near-interface indium dangling bond (backed by two phosphorus atoms and one oxygen atom) in a stack of HfO2 on indium-terminated InP(001), 0.9 Å into the InP from interface 2, the lower cation-terminated (001) face of InP against HfO2, total charge +1, reaction: In-H + H in a bond of the channel → bare In + H2 by DFT-r2SCAN (remark: one path at one site in one model; the bonds that change differ from those named; not checked against measurements) → saddle-point energy referenced to the lone neutral dangling bond, a free H2 molecule and a hole at the InP VBM 0.02 eV
an In dangling bond (backed by two P and one O) near the interface of Al2O3 on In-terminated InP(001), 0.5 Å into the InP from interface 1, the upper cation-terminated (001) face of InP against Al2O3, total charge +1, reaction: In-H + H in a bond of the channel → bare In + H2 by DFT-r2SCAN (remark: one path at one site in one model; the bonds that change differ from those named; an end point may not be fully relaxed; not checked against measurements) → saddle-point energy referenced to the lone neutral dangling bond, a free H2 molecule and a hole at the InP VBM -0.10 eV, final-state energy relative to the isolated neutral dangling bond, gas-phase H2 and a hole at the InP VBM -1.20 eV